dried a-SiO₂ with strained, exposed Si atoms and 1.4 free OH groups per nm², reacted SiH2(NEt2)2 (split into C4H12NSi (on O) and C4H10N (on Si)), adsorption density 0.69 nm⁻²
functional: r²SCAN on r²SCAN+rVV10 geometries
remark: one small patch, and a learned potential made the glass; the surface is metastable, as it has a lower form; other products may be lower
shift of the vacuum level by the adsorbate (relative to the adsorbate-free surface): -0.80 eV